First-principles data

1. non-crystalline InGaZnO<sub>4</sub>, In atom (neighbours O at 2.05, 2.06, 2.07 and 2.13 Å; nearest metal Ga at 3.17 Å; 2.19 Å from the defect) at an O vacancy (charge +2; the missing O was bonded to 3 In; nearest metals In at 2.1 Å, In at 2.2 Å, In at 2.4 Å, Ga at 3.2 Å and In at 3.3 Å): r2SCAN (remark: such values missed their lab check, which had only other elements; a learned potential made the glass) indium-115 quadrupolar coupling C_Q -156 MHz, electric field gradient asymmetry parameter 0.70
2. amorphous indium zinc oxide with an atomic In:Zn ratio of 2:1, In atom (bonded to 5 O; 3.77 Å from the defect) at an O vacancy (charge 0; the missing O was bonded to 3 In; nearest metals In at 1.7 Å, In at 2.1 Å, In at 3.4 Å, In at 3.6 Å and In at 3.8 Å): HSE06 on r²SCAN geometries (remark: such values missed their lab check, which had only other elements; a learned potential made the glass; it may ionize in a larger cell) indium-115 quadrupolar coupling C_Q -212 MHz
3. non-crystalline In<sub>2</sub>O<sub>3</sub>, In atom (bonded to 6 O at 2.11 to 2.32 Å), pristine structure from quench run 7: LAK on r²SCAN geometries (remark: such values missed their lab check, which had only other elements; a learned potential made the glass; the sign means little, as η is near 1) indium-115 quadrupolar coupling C_Q -193 MHz
4. amorphous indium gallium oxide with an atomic In:Ga ratio of 1:2, In atom (bonded to 5 O; 3.84 Å from the defect) at an O vacancy (charge +2; the missing O was bonded to 1 In and 2 Ga; nearest metals In at 2.1 Å, Ga at 2.2 Å, Ga at 2.4 Å, Ga at 3.0 Å and Ga at 3.7 Å): LAK on r²SCAN geometries (remark: such values missed their lab check, which had only other elements; a learned potential made the glass; includes a lasting rearrangement of the glass) indium-115 quadrupolar coupling C_Q 183 MHz
5. amorphous In-Ga-Zn oxide (In:Ga:Zn = 10:1:1), In atom (bonded to 5 O; to 6 O without the defect; 2.35 Å from the defect) at an O vacancy (charge +2; the missing O was bonded to 2 In and 2 Zn; nearest metals Zn at 2.2 Å, In at 2.3 Å, In at 2.5 Å, Zn at 2.5 Å and In at 3.4 Å): HSE06 on r²SCAN geometries (remark: such values missed their lab check, which had only other elements; a learned potential made the glass) indium-115 quadrupolar coupling C_Q 262 MHz
6. a-InGaZnO (In:Ga:Zn = 3:2:1), In atom (with a share of the trapped electrons; neighbours O at 2.12, 2.21, 2.22 and 2.34 Å; H at 2.11 Å; nearest metal Ga at 2.53 Å; 1.82 Å from the defect) at an O vacancy holding one H (charge -1; as H on metal; the missing O was bonded to 2 In and 1 Ga; nearest metals Ga at 1.7 Å, In at 1.8 Å, In at 2.2 Å, Ga at 3.1 Å and Ga at 3.4 Å): r2SCAN (remark: such values missed their lab check, which had only other elements; a learned potential made the glass; it may ionize in a larger cell; metals trap two of the electrons, and in HSE06 such forms are almost never as stable as charge +1) indium-115 quadrupolar coupling C_Q -297 MHz, electric field gradient asymmetry parameter 0.68
7. a-InGaZnO (In:Ga:Zn = 5:1:6), In atom (bonded to 5 O and 1 H; to 5 O without the defect; 2.00 Å from the defect) at an O vacancy with one H 2.1 Å away (charge -1; as H on metal; the missing O was bonded to 2 In and 2 Zn; the metals nearest to the vacant site are In at 1.4 Å, Zn at 2.2 Å, Zn at 2.6 Å, Zn at 2.7 Å and In at 2.7 Å): HSE06 on r²SCAN geometries (remark: such values missed their lab check, which had only other elements; a learned potential made the glass; the structure isn't a minimum in HSE06; it may ionize in a larger cell; metals trap two of the electrons, and in HSE06 such forms are almost never as stable as charge +1; the sign means little, as η is near 1) indium-115 quadrupolar coupling C_Q -110 MHz
8. amorphous indium zinc oxide with an atomic In:Zn ratio of 5:1, In atom (bonded to 5 O and 1 H; to 6 O without the defect; 2.13 Å from the defect) at an O vacancy with one H 3.4 Å away (charge -1; as H on metal; the missing O was bonded to 3 In and 1 Zn; the metals nearest to the vacant site are In at 1.7 Å, In at 2.0 Å, In at 2.4 Å, In at 2.5 Å and Zn at 3.7 Å): LAK on r²SCAN geometries (remark: such values missed their lab check, which had only other elements; a learned potential made the glass; the structure isn't a minimum in HSE06; it may ionize in a larger cell; metals trap two of the electrons, and in HSE06 such forms are almost never as stable as charge +1) indium-115 quadrupolar coupling C_Q 249 MHz
9. amorphous indium zinc oxide with an atomic In:Zn ratio of 1:1, In atom (bonded to 5 O; 3.98 Å from the defect) at an O vacancy (charge 0; the missing O was bonded to 1 In and 3 Zn; nearest metals In at 1.9 Å, Zn at 2.0 Å, Zn at 2.3 Å, Zn at 2.4 Å and In at 2.9 Å): HSE06 on r²SCAN geometries (remark: such values missed their lab check, which had only other elements; a learned potential made the glass; it may ionize in a larger cell; the sign means little, as η is near 1) indium-115 quadrupolar coupling C_Q -142 MHz
10. amorphous indium gallium oxide with an atomic In:Ga ratio of 3:1, In atom (bonded to 5 O; to 6 O without the defect; 2.59 Å from the defect) at an O vacancy holding one H (charge +1; as H on metal; the missing O was bonded to 4 In; nearest metals In at 2.2 Å, In at 2.4 Å, In at 2.6 Å, In at 2.7 Å and Ga at 2.9 Å): LAK on r²SCAN geometries (remark: such values missed their lab check, which had only other elements; a learned potential made the glass) indium-115 quadrupolar coupling C_Q 166 MHz
11. amorphous indium gallium oxide with an atomic In:Ga ratio of 2:1, In atom (neighbours O at 2.08, 2.14, 2.17, 2.17, 2.24 and 2.29 Å; nearest metal Ga at 3.23 Å; 2.13 Å from the defect) at an O vacancy (charge +2; the missing O was bonded to 3 In; nearest metals In at 1.8 Å, In at 2.1 Å, In at 2.5 Å, In at 3.3 Å and Ga at 3.3 Å): LAK on r²SCAN geometries (remark: such values missed their lab check, which had only other elements; a learned potential made the glass; includes a lasting rearrangement of the glass) indium-115 quadrupolar coupling C_Q -175 MHz, electric field gradient asymmetry parameter 0.27
12. amorphous indium gallium oxide with an atomic In:Ga ratio of 1:1, In atom (bonded to 5 O and 1 H; to 6 O without the defect; 2.26 Å from the defect) at an O vacancy holding one H (charge +1; as H on metal; the missing O was bonded to 3 In and 1 Ga; nearest metals Ga at 1.9 Å, In at 2.3 Å, In at 2.6 Å, In at 2.7 Å and Ga at 3.6 Å): HSE06 on r²SCAN geometries (remark: such values missed their lab check, which had only other elements; a learned potential made the glass) indium-115 quadrupolar coupling C_Q 201 MHz
13. a-InGaZnO (In:Ga:Zn = 2:3:1), In atom (bonded to 6 O; 2.70 Å from the defect) at interstitial H (charge +1; as a hydroxyl; nearest metals Ga at 2.4 Å, Ga at 2.6 Å, In at 2.7 Å, Ga at 2.8 Å and Ga at 3.0 Å): HSE06 on r²SCAN geometries (remark: such values missed their lab check, which had only other elements; a learned potential made the glass) indium-115 quadrupolar coupling C_Q -197 MHz
14. amorphous In-Ga-Zn oxide (In:Ga:Zn = 4:1:1), In atom (bonded to 5 O; 2.96 Å from the defect) at an O vacancy holding one H (charge +1; as H on metal; the missing O was bonded to 3 In; nearest metals In at 2.1 Å, In at 2.2 Å, In at 2.2 Å, In at 3.0 Å and In at 3.5 Å): r2SCAN (remark: such values missed their lab check, which had only other elements; a learned potential made the glass) indium-115 quadrupolar coupling C_Q -165 MHz, electric field gradient asymmetry parameter 0.30
15. a-InGaZnO (In:Ga:Zn = 3:1:1), In atom (neighbours O at 2.15, 2.28, 2.29, 2.29 and 2.35 Å; H at 1.73 Å; nearest metal Ga at 3.16 Å; 1.73 Å from the defect) at interstitial H (charge -1; as H on metal; nearest metals In at 1.7 Å, Ga at 2.4 Å, Ga at 2.9 Å, In at 2.9 Å and In at 3.2 Å): LAK on r²SCAN geometries (remark: such values missed their lab check, which had only other elements; a learned potential made the glass; usually not the lowest form at this charge) indium-115 quadrupolar coupling C_Q -323 MHz, electric field gradient asymmetry parameter 0.21
16. amorphous indium zinc oxide with an atomic In:Zn ratio of 1:2, In atom (with a share of the trapped electrons; neighbours O at 2.16, 2.17, 2.22 and 2.34 Å; nearest metal Zn at 2.80 Å; 1.85 Å from the defect) at an O vacancy holding one H (charge -1; as H on metal; the missing O was bonded to 2 In and 2 Zn; nearest metals In at 1.9 Å, Zn at 2.1 Å, Zn at 2.1 Å, In at 2.2 Å and Zn at 3.5 Å): r2SCAN (remark: such values missed their lab check, which had only other elements; a learned potential made the glass; it may ionize in a larger cell; metals trap two of the electrons, and in HSE06 such forms are almost never as stable as charge +1) indium-115 quadrupolar coupling C_Q 173 MHz, electric field gradient asymmetry parameter 0.55